Computed values

Formula	Space group	System	Theory	Remark	Result
GdYO2	P6_3/mmc	fluorine interstitial	r²SCAN	with one O atom pushed out of its site, with the framework broken	F binding energy (one added atom) 5.47 eV
TiPtSi	Pnma	fluorine interstitial	r²SCAN	-	F binding energy (one added atom) 1.04 eV; relaxation volume of one F interstitial 9.0 Å^3; net cell magnetic moment change ΔM for one added F atom 0.00 μ_B